DFT results

According to r2SCAN, CuAgO (Cmcm) (remark: doubtful: the cell and its end members may not have kept one structure) has a mixing energy relative to Cu$_{2}$O and Ag$_{2}$O in the Cmcm structure of -84.66 meV per atom.